Simulation summary

trigonal Ta3Cu2Al3(11-20) surface in P3m1, #156, 10.9 Å thin film by PBEsol -> computed energy band gap 0.00 eV
orthorhombic La6Ag3Au in Amm2, #38 by r2SCAN+D3(BJ)-ATM -> volume 28.6 A^3/atom